{"formula": "Pd3PtS8", "sg": "C2/m", "xc": "DFT-r2SCAN", "mean separation ⟨d⟩ between platinum and its 6 closest neighbors [angstrom]": 2.501, "mean separation ⟨d⟩ between palladium and its 6 closest neighbors [angstrom]": 2.521}
{"formula": "Cu2ZnSnO4", "sg": "C2/m", "xc": "TPSSh", "computed largest energy gap near the Fermi level [eV]": 1.285, "computed energy of the lowest unoccupied state relative to the highest occupied state [eV]": 1.285}
{"formula": "Hf5Ge3", "sg": "P63/mcm", "case": "Mg substituting for Hf (15-fold site), 1 in 20", "xc": "DFT-HSE06", "substitutional energy [eV]": 1.17}
{"formula": "Nb2W5C7", "sg": "P-6m2", "xc": "HSE12s", "near-Fermi-level density of states (DOS, window half-width ≈ 0.4 eV) [states/eV per atom]": 0.273}